First-principles data

r2SCAN+rVV10 run on Fe3Ge in Fm-3m, Mn substituting for Ge, 1 in 8 finished: substitution energy E_sub = 0.20 eV